Simulation summary

compound, space group, case, method, remark, result
Al₁₀MgO₁₆, R3m, "neutral Mg on the Al site (site 3 of 6), 27-atom supercell", r²SCAN, -, net magnetic moment of the simulation cell (spin only) 0.999 μ_B; highest spin moment of any atom 0.119 μ_B
rhombohedral TiBaO₃, -, "Rb substituting for Ba, on 1 of 9 sublattice sites", N12, doubtful, net magnetic moment of the simulation cell (spin only) 0.999 μ_B
24R-SiC, -, "Cd substituting for Si (site 1 of 8), with 4.17% cadmium", PBEsol, "doubtful: the moment doesn't fit the electron count, so bands are partly filled on this k-mesh", net magnetic moment of the simulation cell (spin only) 0.880 μ_B; highest spin moment of any atom 0.108 μ_B
AlCuCo, F-43m, "Zn substituting for Cu, on 1 of 8 sublattice sites", PBEsol, doubtful, net magnetic moment of the simulation cell (spin only) 0.546 μ_B; highest spin moment of any atom 0.404 μ_B
K2ScBiTe4, P2/m, "Sn substituting for Bi, 1 in 4", mBEEF, doubtful, net magnetic moment of the simulation cell (spin only) 0.995 μ_B
ScMg₂SbO₆, R3, "neutral vacant Sb site, 40-atom supercell", LDA, -, net magnetic moment of the simulation cell (spin only) 5 μ_B; highest spin moment of any atom 0.719 μ_B
SnGe₁₄Si, R3m, "neutral H interstitial defect, 48-atom supercell", WC, doubtful, net magnetic moment of the simulation cell (spin only) 0.374 μ_B; highest spin moment of any atom 0.082 μ_B
TiZrSr₂O₆, C2/m, "Ag substituting for Sr, on 1 of 6 sublattice sites", r2SCAN+D3(BJ), -, net magnetic moment of the simulation cell (spin only) 1 μ_B; highest spin moment of any atom 0.372 μ_B
SnTi₂HfS₈, P3m1, "neutral vacant S site (site 6 of 8), 36-atom supercell", MGGAC, "doubtful: the moment doesn't fit the electron count, so bands are partly filled on this k-mesh", net magnetic moment of the simulation cell (spin only) 1.737 μ_B; highest spin moment of any atom 0.581 μ_B
Zr₂MnIn₂S₆, C2/m, "Zn substituting for In, on 1 of 6 sublattice sites", PBEsol, not the ground state, net magnetic moment of the simulation cell (spin only) 14.04 μ_B; highest spin moment of any atom 4.071 μ_B
CsFe2S3, C2/m, "neutral Fe vacancy, 24-atom cell", r²SCAN, -, net magnetic moment of the simulation cell (spin only) 2 μ_B; highest spin moment of any atom 2.915 μ_B
Zr₃HfO₈, I-42m, "neutral vacant Hf site, 48-atom supercell", HLE16, -, net magnetic moment of the simulation cell (spin only) 4.002 μ_B; highest spin moment of any atom 0.803 μ_B
rock-salt LiF, -, "neutral vacant Li site, 32-atom supercell", PBEsol+D3, -, net magnetic moment of the simulation cell (spin only) 0.996 μ_B; highest spin moment of any atom 0.099 μ_B
Zn₂Ca₂P₃, P-1, "O substituting for P (next to 3 Ca and 4 Zn), on 1 of 12 sublattice sites", r2SCAN+D4, "doubtful: the moment doesn't fit the electron count, so bands are partly filled on this k-mesh", net magnetic moment of the simulation cell (spin only) 0.725 μ_B; highest spin moment of any atom 0.063 μ_B
cubic HgTe, F-43m, "Rh substituting for Hg, on 1 of 16 sublattice sites", r²SCAN, doubtful, net magnetic moment of the simulation cell (spin only) 1 μ_B; highest spin moment of any atom 0.566 μ_B
Ru₂Ge₃, P-4c2, "Ti substituting for Ru (site 1 of 3), on 1 of 16 sublattice sites", r2SCAN+D3(BJ)-ATM, -, net magnetic moment of the simulation cell (spin only) 2.014 μ_B; highest spin moment of any atom 0.719 μ_B
Al₄CO₄, Cmc2₁, "Co substituting for Al (site 3 of 3), on 1 of 16 sublattice sites", PBEsol, -, net magnetic moment of the simulation cell (spin only) 4 μ_B; highest spin moment of any atom 2.583 μ_B
Cd7Se5Te2, I-4m2, "neutral Cd-on-Te antisite, 28-atom cell", r²SCAN, "doubtful: the moment doesn't fit the electron count, so bands are partly filled on this k-mesh", net magnetic moment of the simulation cell (spin only) 0.751 μ_B; highest spin moment of any atom 0.089 μ_B
BiGaCsH, P3m1, "neutral native H interstitial, 36-atom supercell", TM, doubtful, net magnetic moment of the simulation cell (spin only) 0.250 μ_B; highest spin moment of any atom 0.039 μ_B
ZnMg₃O₄, P-43m, "P substituting for O, on 1 of 16 sublattice sites", RS-DDH, -, net magnetic moment of the simulation cell (spin only) 1 μ_B
BiInTe, Pnma, "Sb substituting for Te, on 1 of 8 sublattice sites", PBEsol, doubtful, net magnetic moment of the simulation cell (spin only) 0.328 μ_B; highest spin moment of any atom 0.051 μ_B
Mg₂TeO₅, C2/c, "neutral vacant Te site, 48-atom supercell", r2SCAN+D3(BJ), -, net magnetic moment of the simulation cell (spin only) 6 μ_B; highest spin moment of any atom 1.170 μ_B
SnHfO₄, I-4m2, "Sc substituting for Hf, on 1 of 5 sublattice sites", LAK, -, net magnetic moment of the simulation cell (spin only) 1 μ_B; highest spin moment of any atom 0.117 μ_B
HfSiO4, I41/amd, "Na substituting for Hf, 1 in 6", PBEsol+SOC, "doubtful: the moment doesn't fit the electron count, so bands are partly filled on this k-mesh", net magnetic moment of the simulation cell (spin only) 2.783 μ_B; highest spin moment of any atom 0.404 μ_B; magnitude of the largest atomic orbital magnetic moment 0.003 μ_B
Zn₅Mg₃O₈, R3m, "neutral vacant Zn site (site 2 of 5), 48-atom supercell", PBEsol, "doubtful: the moment doesn't fit the electron count, so bands are partly filled on this k-mesh", net magnetic moment of the simulation cell (spin only) 1.891 μ_B; highest spin moment of any atom 0.355 μ_B
SnFeLa₂O₆, R-3, "Zr substituting for La, on 1 of 6 sublattice sites", BEEF-vdW, not the ground state, net magnetic moment of the simulation cell (spin only) 13 μ_B; highest spin moment of any atom 3.879 μ_B
RhTlCs₂Cl₆, Fm-3m, "Se substituting for Cl, on 1 of 24 sublattice sites", SOGGA11-X, -, net magnetic moment of the simulation cell (spin only) 1 μ_B; highest spin moment of any atom 0.516 μ_B
YH6Cu3O6Cl3, P-3m1, "F substituting for Cl (14-fold site), 1 in 6", r2SCAN+D3(BJ), not the ground state, net magnetic moment of the simulation cell (spin only) 6 μ_B; highest spin moment of any atom 0.713 μ_B
SnCaF₆, Fm-3m, "Ga substituting for Sn, on 1 of 4 sublattice sites", vdW-DF, -, net magnetic moment of the simulation cell (spin only) 1 μ_B; highest spin moment of any atom 0.160 μ_B
HfCuKS₃, Cmcm, "neutral vacant Cu site, 36-atom supercell", r²SCAN, "doubtful: the moment doesn't fit the electron count, so bands are partly filled on this k-mesh", net magnetic moment of the simulation cell (spin only) 0.609 μ_B; highest spin moment of any atom 0.070 μ_B
ZrGe₂N₄, R3m, "In substituting for Ge (3-fold site), on 1 of 8 sublattice sites", PBEsol, "doubtful: the moment doesn't fit the electron count, so bands are partly filled on this k-mesh", net magnetic moment of the simulation cell (spin only) 0.597 μ_B; highest spin moment of any atom 0.050 μ_B
Si₂SSe₃, Cm, "As substituting for Se (site 3 of 3), on 1 of 18 sublattice sites", SOGGA11, -, net magnetic moment of the simulation cell (spin only) 1 μ_B; highest spin moment of any atom 0.309 μ_B